hybrid DFT (HSE06) run on beta-silicon nitride, Sb at the N position, charge -1, spin 1/2, on the N site with 3 Si at a mean 1.74 Å, about Cs symmetry, nucleus: N with 3 Si at 1.71 to 1.73 Å, 4.51 Å from the atom with the most spin, mean of 2 alike (remark: this charge is never the stable one) finished: isotropic ¹⁴N hyperfine coupling a = 4.90 MHz, axial ¹⁴N hyperfine coupling b (A∥ = a + 2b) = 0.32 MHz, quadrupole coupling eQVzz/h of ¹⁴N = -2.09 MHz, field-gradient asymmetry η = 0.24, net spin on the atom (in its Voronoi cell) = 0.008 electrons, net s spin on the atom (in its PAW sphere) = 0.002 electrons
r²SCAN + T-matrix and Boltzmann transport run on rutile tin dioxide, Ni at the Sn position, neutral defect, directionally averaged (remark: this method missed its lab check) finished: threshold defect concentration (lowering the lattice thermal conductivity at 300 K by 10%) = 4.8e+19 cm⁻³, threshold defect concentration (lowering the lattice thermal conductivity at 300 K by 50%) = 8e+20 cm⁻³
r²SCAN with semicore states run on amorphous In-Ga-Zn-O (In:Ga:Zn = 2:3:1), O atom (bonded to 2 Ga and 1 Zn at 1.78 to 2.00 Å), defect-free, melt-quenched sample 1 (remark: such values missed their lab check; a learned potential made the glass) finished: quadrupole coupling C_Q of ¹⁷O = -3.82 MHz
ωB97M-V/SMD//B3LYP-D4 with no outer waters run on uncharged aqueous species [NbOF2(OH)(H2O)2], distorted octahedral, S = 0 finished: HOMO energy = -11.430 eV, LUMO energy (may be a diffuse state) = 0.617 eV, continuum solvation energy = -145.8 kJ/mol, dipole moment = 13.11 D